Compound  Case  Method  Remark  Desorption energy of the volatile etch product [eV]
LaF3(0001)  reaction La(DME)* + 3 F* → La vacancy + LaF3(DME)(g) (DME = 1,2-dimethoxyethane) at a top La atom (originally bonded to 9 F), 1.33 nm² cell  HSE06-D3(BJ)//r2SCAN+rVV10  not checked against measurements  5.61
unmodified β-Ga$_{2}$O$_{3}$(010) surface  reaction Ga(HCOO)3* + 3 H* (on O) → Ga vacancy holding 3 H + Ga(HCOO)3(g) at a top Ga atom (originally bonded to 3 O), 1.37 nm^2 surface supercell  ωB97M-V//r2SCAN+rVV10  not checked against measurements; a state may be metastable; the surface is metastable, as it has a lower form  5.01
F-terminated bixbyite Y$_{2}$O$_{3}$(111) (3.1 F nm⁻²)  reaction Y(CH3)3* → Y vacancy + Y(CH3)3(g) at a top Y atom (originally bonded to 3 O and 3 F), 1.94 nm^2 surface supercell  r2SCAN+rVV10  not checked against measurements; a state may be metastable  7.76
Co(0001) with one atom added on the surface  reaction Co(CH3COO)2* → Co(CH3COO)2(g) at the added Co atom (originally bonded to 3 Co), 1.31 nm^2 surface supercell  r2SCAN+rVV10  not checked against measurements; another spin state is close in energy  3.81
β-ZrF$_{4}$(100) surface  reaction Zr(OCH3)2* + 2 F* → Zr vacancy + ZrF2(OCH3)2(g) at a top Zr atom (originally bonded to 6 F), 1.54 nm^2 surface supercell  r2SCAN+rVV10  not checked against measurements; a state may be metastable  4.05
fluorinated ($\bar{1}$11) facet of m-ZrO$_{2}$ carrying 18.0 F per square nanometre  reaction Zr(NMe2)4* → Zr vacancy + Zr(NMe2)4(g) at a top Zr atom (originally bonded to already come out onto the surface, 6.4 Å from its site, and has 6 F), reconstructed surface, 1.33 nm² cell  HSE06-D3(BJ)//r2SCAN+rVV10  not checked against measurements; a state may be metastable; includes a rearrangement of the surface; the surface has many rebuilt forms, and lower ones may exist; the surface is metastable, as it has a lower form  3.39
SnF$_{4}$(001)  reaction Sn(NMe2)* + 3 F* → Sn vacancy + SnF3(NMe2)(g) at a top Sn atom (originally bonded to 6 F), 1.65 nm^2 surface supercell  RPBE//r2SCAN+rVV10  not checked against measurements  1.42
fluorinated α-Al2O3(0001), with 10.2 F per nm²  reaction Al(C2H5)3* → Al vacancy + Al(C2H5)3(g) at a top Al atom (originally bonded to 3 F and 3 O), in a rebuilt form of the surface, 1.37 nm² cell  ωB97M-V//r2SCAN+rVV10  not checked against measurements; a state may be metastable; the starting site has a lower form; the surface has many rebuilt forms, and lower ones may exist  3.47
fluorinated rutile SnO2(110), with 9.3 F per nm²  reaction SnH* + 3 F* → Sn vacancy + SnHF3(g) at a top Sn atom (originally bonded to 5 O and 1 F), 1.29 nm² cell  HSE06-D3(BJ)//r2SCAN+rVV10  not checked against measurements; a state may be metastable; sensitive to the slab's thickness  5.44
HfF4(100)  reaction HfCl* + 3 F* → Hf vacancy + HfF3Cl(g) at a top Hf atom (originally bonded to 6 F), 1.52 nm² cell  ωB97M-V//r2SCAN+rVV10  not checked against measurements  3.64
clean CaO(100)  reaction Ca(acac)2* + 2 H* (on O) → Ca vacancy holding 2 H + Ca(acac)2(g) at a top Ca atom (originally bonded to 5 O), 1.37 nm^2 surface supercell  rev-vdW-DF2//r2SCAN+rVV10  not checked against measurements  3.35
fluorinated ($\bar{1}$11) facet of m-ZrO$_{2}$ carrying 18.0 F per square nanometre  reaction Zr(TMEDA)* + 4 F* → Zr vacancy + ZrF4(TMEDA)(g) (TMEDA = tetramethylethylenediamine) at a top Zr atom (originally bonded to already come out onto the surface, 6.4 Å from its site, and has 6 F), reconstructed surface, 1.33 nm² cell  HSE06-D3(BJ)//r2SCAN+rVV10  not checked against measurements; the surface has many rebuilt forms, and lower ones may exist; the surface is metastable, as it has a lower form  3.12
ScF3(100) at its fivefold site  reaction ScI3* → Sc vacancy + ScI3(g) at a top Sc atom (originally bonded to 5 F), 1.62 nm² cell  rev-vdW-DF2//r2SCAN+rVV10  not checked against measurements; a state may be metastable; the vacancy's form may be peculiar to r2SCAN+rVV10  4.12
surface-fluorinated wurtzite ZnO(10$\bar{1}$0), θ(F) = 11.9 nm⁻²  reaction Zn(C2H5)* + F* → Zn vacancy + ZnF(C2H5)(g) at a top Zn atom (originally bonded to 4 F and 1 O), 1.34 nm^2 surface supercell  r2SCAN+rVV10  not checked against measurements; the surface is metastable, as it has a lower form  1.87
5-fold site on the GaF$_{3}$(01$\bar{1}$2) surface  reaction Ga(HCOO)2* + F* → Ga vacancy + GaF(HCOO)2(g) at a top Ga atom (originally bonded to 5 F), 2.01 nm^2 surface supercell  rev-vdW-DF2//r2SCAN+rVV10  not checked against measurements; a state may be metastable  4.45
NiCl$_{2}$(10$\bar{1}$4)  reaction Ni(C2H5)* + Cl* → Ni vacancy + NiCl(C2H5)(g) at a top Ni atom (originally bonded to 5 Cl), 1.44 nm^2 surface supercell  HSE06-D3(BJ)//r2SCAN+rVV10  not checked against measurements; another spin state is close in energy  2.68